TiSnSe2Te2 [P2/m, #10]
functional: optB88-vdW
D(E) averaged from about 0.2 eV below to about 0.2 eV above E_F: 0.539 states/eV per atom

MnCo4Te6 [R-3, #148], -3% biaxial strain parallel to (0001)
functional: DFT-LDA
remark: not the ground state
D(E) averaged from about 0.4 eV below to about 0.4 eV above E_F: 0.802 states/eV per atom
spin polarization near E_F: -7.44 %
maximum site-projected spin moment: 3.190 μ_B

Ag2Al [Cmmm, #65], under uniaxial strain of +1% in the [010] direction
functional: EAM (force field)
remark: doubtful: it relaxed to a cell whose proportions differ from the given one's by over 8%
atomic volume: 16.8 Å^3/atom

Mg3TaAu4 [P4/mmm, #123]
functional: DFT (PBEsol)
computed E_gap: 0.00 eV

Ir3Co4 [Immm, #71], at 9 gigapascals
functional: DFT-LDA
magnetic moment: 0.29 Bohr magnetons per atom

Sr2PtZn [P2_1/m, #11]
functional: DFT (PBEsol)
formation energy per atom: -0.55 eV per atom

Mn2Ir2Co2GaSi [P-4m2, #115]
functional: DFT (PBEsol)
D(E) averaged from about 0.2 eV below to about 0.2 eV above E_F: 0.368 states/eV per atom
spin polarization near E_F: 95.30 %
shear modulus (VRH average): 87.55 GPa
E_Hill: 234.5 GPa
elastic constant C11: 392.3 GPa
elastic constant C12: 127.7 GPa

MnFe5Ga4 [P4/mmm, #123]
functional: DFT-LDA
magnetic moment: 0.42 Bohr magnetons per atom

B8 AlAs, +2% biaxial strain parallel to (0001)
functional: CHGNet 0.3.0 (machine-learned potential)
total energy per atom referenced to zero strain: 2.278 meV/atom
mean in-plane normal stress in the tension-positive convention: 0.706 GPa

Ta2W6NbCo [Amm2, #38]
functional: HSE06 hybrid DFT
magnetic moment: 0.21 Bohr magnetons per atom

ordered Cs2Mg0.5Cd0.5Pb [C2/m, #12]
functional: SOGGA
Θ_D (elastic): 95.54 K

RbTmSe2 [R-3m, #166]
functional: HSE06 hybrid DFT
magnetic moment: 0.50 Bohr magnetons per atom

O1-NiO2 [P-3m1], started as C2/m
functional: r2SCAN+rVV10
computed minimum vertical band gap: 1.346 eV

C2H12In2N2 [P2_1/c, #14]
functional: PBEsol+D3(BJ)
remark: doubtful: it includes the strain energy of another functional's geometry
formation energy per atom: -0.08 eV per atom

Ti3MoSi2 [P-3m1, #164]
functional: PET-OMat-S (machine-learned potential)
elastic constant C44: 47.98 GPa
isotropic Poisson ratio (VRH): 0.330
longitudinal sound velocity v_l (polycrystalline): 6.633 km/s
aggregate shear-wave velocity V_S: 3.342 km/s
Θ_D (elastic): 453.6 K

MgHg2Zn3Se6 [Pmm2], at 2 GPa
functional: GW (G0W0 from HSE06)
computed E_gap: 1.72 eV